First-principles data

the transition state of the gas-phase addition Mo((CH3)3CN)2(N(CH3)2)2 + CH3OH → Mo((CH3)3CNH)((CH3)3CN)(N(CH3)2)2(CH3O), singlet path; ωB97X-D3(BJ); H-O distance (breaking bond): 1.23 Å; H-O Mayer bond order (breaking bond): 0.46; Mo-O distance (forming bond): 2.36 Å; Mo-O Mayer bond order (forming bond): 0.44; H-N distance (forming bond): 1.25 Å; H-N Mayer bond order (forming bond): 0.43